crystal, case, theory, remark, result
a-In–Ga–Zn–O with cation ratio In:Ga:Zn = 4:1:1, "O atom (bonded to 2 In, 1 Ga and 1 Zn; 3.87 Å from the defect) at interstitial H (charge -1; as H on metal; nearest metals In at 1.7 Å, In at 2.1 Å, In at 3.1 Å, Ga at 3.2 Å and Ga at 3.4 Å)", DFT (r2SCAN), "not checked against measurements; a learned potential made the glass; usually not the lowest form at this charge; without the cell's charged background, about 0.2 eV higher per unit of positive charge; with the core hole its sign may differ", "O 1s binding energy shift in the initial-state approximation, relative to the O mean in the pristine film 0.33 eV; O 1s binding energy shift in the initial-state approximation, relative to the same atom without the defect 0.16 eV"
AlN(0001) with its top Al layer fully capped by NH2 and NH3 in a 3:1 ratio, "C atom (bonded to H, O and 2 C) of intact adsorbed AlMe2(OiPr), adsorption density 1.00 nm⁻²", PBEsol ΔSCF on r2SCAN+rVV10 geometries, not checked against measurements; the slab has an unscreened polarization field, "C 1s core-level shift with respect to C bound to H, O and 2 C in gas-phase dimethylaluminum isopropoxide -1.55 eV"
unsupported 8-cation-layer (011) slab cleaved from ferroelectric o-ZrO2 (Pca21), "polar axis c, with 1 × (O²⁻ added on the positive face and O²⁻ taken off on the negative face) per 38 Å² cell", r2SCAN+rVV10, not checked against measurements; it may have no barrier to the lower form; only metastable, mean Bader charge of the cations in cation layer 1 from the face the polarization points toward 2.57 e; mean Bader charge of the cations in cation layer 2 from the face the polarization points toward 2.64 e; mean Bader charge of the cations in cation layer 3 from the face the polarization points toward 2.68 e; mean Bader charge of the cations in cation layer 4 from the face the polarization points toward 2.68 e; mean Bader charge of the cations in cation layer 5 from the face the polarization points toward 2.68 e; mean Bader charge of the cations in cation layer 6 from the face the polarization points toward 2.66 e
substitutional fluorine impurity (F_O) in low-density (4.75 g cm⁻³) amorphous InGaZnO4, "Fermi level at the conduction band edge, reference states ½F2 and ½O2, oxygen site with original nearest neighbors Ga (1.80 Å) and Zn (1.91, 2.10 Å)", DD-PBE0, a learned potential made the glass; not checked against measurements; one site in one model, energy of formation for charge state +1 -0.04 eV; energy of formation for charge state -1 -0.19 eV
GaN(0001)-(2×2) with N_ad atoms on an otherwise H-covered surface, "reaction Cl* + H* → HCl(g) (recombinative desorption) at an adatom and the nearest rest atom (N-H and Ga-Cl), surface supercell of 1.05 nm²", ωB97M-V//r2SCAN+rVV10, not checked against measurements, "energy change of reaction, final state = separated products 4.73 eV"
gas-phase dissociation Si(NMe2)2(OEt)⁻ → Si(NMe2)(OEt) + NMe2⁻, -, ωB97M-V//ωB97X-D3(BJ), not checked against measurements, energy change on dissociation at 0 K 2.52 eV
gas-phase reaction VO(OMe)3 → VO(OMe)2 + OMe, -, r2SCAN-D4//PBE0-D3(BJ), not checked against measurements, bond dissociation enthalpy at 298 K 369.2 kJ/mol
extra copper atom in CH2-bridged organosilicate glass (SiCOH) with a CH2 bridge fraction of 0.25, "charge 0 e, most stable site in each amorphous cell, cell-averaged", HSE06 on r2SCAN geometries, not checked against measurements; the glass is a bond-switching model, E_sol (ref. free Cu atom) 0.10 eV